Calculated properties

| Crystal | Space group | experiment | Theory | Remark | Result |
|---|---|---|---|---|---|
| IrSrTeO₆ | P312, No. 149 | - | r²SCAN | the magnetic order is undecided | maximum local magnetic moment 0.46 Bohr magnetons; volume magnetization μ_0M 0.00 T; E(lowest non-FM order) − E(FM) 0.0 meV per magnetic atom |
| FeGa2Al6 | I4/mmm | - | r²SCAN | - | maximum local magnetic moment 1.38 Bohr magnetons; volume magnetization μ_0M 0.00 T; magnitude of the spin polarisation of the Fermi-level density of states 0.00 %; E(lowest non-FM order) − E(FM) -65 meV per magnetic atom |
| RuAlO₄ | I4₁md, No. 109 | - | r²SCAN | - | maximum local magnetic moment 1.41 Bohr magnetons; volume magnetization μ_0M 0.00 T; E(lowest non-FM order) − E(FM) -154 meV per magnetic atom |
| Sn₁₆Zn₁₅NbAs₂₄N₈ | P1, No. 1 | - | r²SCAN | - | maximum local magnetic moment 0.71 Bohr magnetons; volume magnetization μ_0M 0.00 T; magnitude of the spin polarisation of the Fermi-level density of states 0.00 %; E(lowest non-FM order) − E(FM) -5 meV per magnetic atom |
| DyCo2Ge2 | I4/mmm | - | r²SCAN | 4f moments left out | maximum local magnetic moment 0.90 Bohr magnetons; volume magnetization μ_0M 0.00 T; magnitude of the spin polarisation of the Fermi-level density of states 0.00 %; E(lowest non-FM order) − E(FM) -28 meV per magnetic atom |
| Mo₃Se₃Br | R-3, No. 148 | - | r²SCAN | the magnetic order is undecided | maximum local magnetic moment 0.16 Bohr magnetons; volume magnetization μ_0M 0.00 T; magnitude of the spin polarisation of the Fermi-level density of states 0.00 %; E(lowest non-FM order) − E(FM) -1 meV per magnetic atom |
| rock-salt nickel monoxide | - | ordered moment = 1.77 μB (for Ni) | r2SCAN+rVV10 | - | maximum local magnetic moment 1.57 Bohr magnetons; volume magnetization μ_0M 0.00 T; E(lowest non-FM order) − E(FM) -172.8 meV per magnetic atom |
| Pd₄Ni₃ | C2/m, No. 12 | - | r²SCAN | - | maximum local magnetic moment 1.06 Bohr magnetons; volume magnetization μ_0M 0.49 T; magnitude of the spin polarisation of the Fermi-level density of states 73 %; E(lowest non-FM order) − E(FM) 41 meV per magnetic atom |
| Pr₅Si₄ | P4₁2₁2, No. 92 | - | r²SCAN | 4f moments left out | maximum local magnetic moment 0.25 Bohr magnetons; volume magnetization μ_0M 0.09 T; magnitude of the spin polarisation of the Fermi-level density of states 21 % |
| Pd | Fm-3m | - | r²SCAN | - | maximum local magnetic moment 0.44 Bohr magnetons; volume magnetization μ_0M 0.32 T; magnitude of the spin polarisation of the Fermi-level density of states 80 %; E(lowest non-FM order) − E(FM) 12 meV per magnetic atom |
| IrCoTa | P6₃/mmc, No. 194 | - | r²SCAN | - | maximum local magnetic moment 0.98 Bohr magnetons; volume magnetization μ_0M 0.00 T; magnitude of the spin polarisation of the Fermi-level density of states 0.00 %; E(lowest non-FM order) − E(FM) -4 meV per magnetic atom |
| VY₂₄La₇O₄₈ | R-3, No. 148 | - | HSE | the magnetic order is undecided | maximum local magnetic moment 1.63 Bohr magnetons; volume magnetization μ_0M 0.02 T |
| Fe2TeO6 | P42/mnm | ordered moment = 4.2 μB (tetragonal, for Fe, neutron diffraction) | r2SCANh | - | maximum local magnetic moment 4.01 Bohr magnetons; volume magnetization μ_0M 0.00 T; E(lowest non-FM order) − E(FM) -86 meV per magnetic atom |
| Al₃Co₅ | Cmmm, No. 65 | - | r²SCAN | - | maximum local magnetic moment 2.22 Bohr magnetons; volume magnetization μ_0M 0.76 T; magnitude of the spin polarisation of the Fermi-level density of states 83 %; E(lowest non-FM order) − E(FM) 58 meV per magnetic atom |
| LuMoO3 | Pnma | - | r2SCAN+U | - | maximum local magnetic moment 1.66 Bohr magnetons; volume magnetization μ_0M 0.00 T; E(lowest non-FM order) − E(FM) -51.8 meV per magnetic atom |
| MnSrKO₄ | P2₁2₁2₁, No. 19 | - | r2SCAN+U | the magnetic order is undecided | maximum local magnetic moment 1.53 Bohr magnetons; volume magnetization μ_0M 0.22 T; E(lowest non-FM order) − E(FM) 0.0 meV per magnetic atom |